Calculations on a C dangling bond (backed by three Si) with added NH2 (charge 0; 0.6 Å into the amorphous SiO2 from the interface at the C face (000-1) of 4H-SiC; nearest its centre are N at 0.3 Å, H at 1.0 Å and H at 1.0 Å) in a stack of SiO$_{2}$ on polar 4H-SiC surfaces with PBEsol on HSE06 geometries (remark: atoms' shifts narrowly missed their lab check; one small model of the interface) yield an initial-state Si 2p binding-energy shift caused by the defect (one atom 3.4 Å from the defect's centre) of 0.08 eV, an initial-state C 1s binding-energy shift caused by the defect (one atom 3.6 Å from the defect's centre) of 0.06 eV, an initial-state Si 2p binding-energy shift caused by the defect (one atom 3.8 Å from the defect's centre) of 0.03 eV, an initial-state C 1s binding-energy shift caused by the defect (one atom 4.2 Å from the defect's centre) of 0.00 eV and an initial-state C 1s binding-energy shift caused by the defect (one atom 4.3 Å from the defect's centre) of 0.04 eV.
Calculations on an O vacancy (charge 0; 5.2 Å into the amorphous SiO2 from the interface; nearest its centre are Si at 1.3 Å, Si at 1.4 Å and O at 2.2 Å) in a stack of layer of SiO$_{2}$ on top of Si$_{3}$N$_{4}$ with PBEsol on HSE06 geometries (remark: atoms' shifts narrowly missed their lab check; one small model of the interface) yield an initial-state Si 2p binding-energy shift caused by the defect (one atom 3.9 Å from the defect's centre) of 0.16 eV, an initial-state O 1s binding-energy shift caused by the defect (one atom 4.0 Å from the defect's centre) of 0.04 eV and an initial-state O 1s binding-energy shift caused by the defect (one atom 4.2 Å from the defect's centre) of -0.04 eV.